{"compound": "the reaction CHCCHCO* → CHCCH* + CO* on Al/Ru-terminated RuAl(110)", "method": "optB88-vdW//rev-vdW-DF2", "remark": "not checked against measurements", "reaction energy with each species adsorbed separately [eV]": -0.20}
{"compound": "amorphous Si2N2O with NH2, OH and NH surface densities of 1.7, 3.4 and 3.4 nm⁻², respectively", "system": "etch step (*N)(*O)2Si(NH2) + HF(g) → (*N)(*O)2SiF + NH3(g) (HF replacing NH2), Si site with initial bond lengths Si-O 1.63, 1.64 Å and Si-N 1.71, 1.72 Å, breaking the 1.71 Å bond, 1.18 nm² cell", "method": "HSE06-D3(BJ)//r2SCAN+rVV10", "remark": "not checked against measurements; its edge-sharing tetrahedra may be unusually reactive; one patch of a glass that a learned potential made; one site of one small amorphous model; the surface is metastable, as it has a lower form", "net energy change from isolated reactants to isolated products [eV]": -0.83, "energy change on forming the adsorbed products from the separated reactants [eV]": -1.35, "desorption energy of the gas-phase product [eV]": 0.52}
{"compound": "Si2H6* → SiH3SiH2* + H* step on a CoSi(100) slab with Co/Si termination and 0.6 iPr-dad per nm² already adsorbed", "system": "1.56 nm² cell, iPr-dad: 1,4-diisopropyl-1,4-diazabutadiene", "method": "RPBE//rev-vdW-DF2", "remark": "not checked against measurements; it may split as it lands", "reaction energy with each species adsorbed separately [eV]": -0.44}
{"compound": "Zn(C2H5)F* fragmentation step giving ZnF* + C2H5* on an Pt(111) slab", "method": "RPBE//rev-vdW-DF2", "remark": "this method puts whole depositions too far uphill", "reaction energy with each species adsorbed separately [eV]": -1.15}
{"compound": "cyclo[CH2CH2CH2CH2CH2CH2]* + * → cyclo[CH2CH2CH2CH2CH2CH]* + H* over Rh(100)", "method": "r2SCAN+rVV10//rev-vdW-DF2", "remark": "not checked against measurements", "reaction energy with each species adsorbed separately [eV]": -0.19}
{"compound": "Ge(111), with one H on each top Ge atom", "system": "etch step (*Ge)GeI3 + H(g) → *Ge• + GeHI3(g) (H• breaking the last Ge-Ge back bond), 1.25 nm² cell", "method": "HSE06-D3(BJ)//r2SCAN+rVV10 with a ωB97M-V cluster correction", "remark": "not checked against measurements; other bonds change too", "net energy change from isolated reactants to isolated products [eV]": -0.37, "energy change on forming the adsorbed products from the separated reactants [eV]": -1.06, "desorption energy of the gas-phase product [eV]": 0.69}
{"compound": "HCOOH* dissociation into HCO* and OH* on Cl-precovered Ru(0001) (5.9 Cl/nm²)", "system": "A = 1.02 nm²", "method": "rev-vdW-DF2", "remark": "not checked against measurements", "reaction energy with each species adsorbed separately [eV]": 0.12}
{"compound": "decomposition of N2O* to N2* + O* over Mo(110) in the presence of coadsorbed cyclopentadienyl (Cp) at 2.3 nm⁻²", "system": "A = 1.75 nm²", "method": "r2SCAN+rVV10//rev-vdW-DF2", "remark": "not checked against measurements; an adsorbed state may be short-lived; it may split as it lands", "reaction energy with each species adsorbed separately [eV]": -3.24}
{"compound": "Ta(110) with 3.3 Br per nm² on its terrace", "system": "etch step *TaBr + *Br → TaBr2(g) (the Ta is an adatom, and takes Br from the terrace), 1.23 nm² cell", "method": "r2SCAN+rVV10", "remark": "not checked against measurements; the open-shell product is less sure", "ΔE_rxn including desorption of the products [eV]": 5.90, "product desorption energy [eV]": 5.50, "negative of the adsorption energy of the gaseous product in its most stable adsorbed form found [eV]": 5.78}
{"compound": "SiHF2(ads) → SiHF(ads) + F(ads) on Si-terminated Mo5Si3(110)", "method": "optB88-vdW//rev-vdW-DF2", "remark": "not checked against measurements", "reaction energy with each species adsorbed separately [eV]": 0.64}
{"compound": "hydroxylated m-HfO2(-111) (2.3 terminal OH nm⁻², 2.3 bridging OH nm⁻²)", "system": "reaction O-H* + CoCp2 → O-Co(C5H5)* + CpH (first ligand exchange), surface supercell of 1.31 nm²", "method": "rev-vdW-DF2//r2SCAN+rVV10", "remark": "not checked against measurements; its electronic state is in doubt", "E(separated products) − E(separated reactants) [eV]": 0.72, "desorption energy of the gaseous product [eV]": 0.62}
{"compound": "dissociation of adsorbed Al(CH3CH(CH2)CH3)2(Cp) into Al(CH3CH(CH2)CH3)2 and Cp, both adsorbed, on Al-terminated NiAl(100)", "method": "RPBE//rev-vdW-DF2", "remark": "this method puts whole depositions too far uphill; a bond is so stretched that an adsorbate may be little more than its pieces; an adsorbate's ring lies on the surface, and has nearly left its metal", "reaction energy with each species adsorbed separately [eV]": -0.90}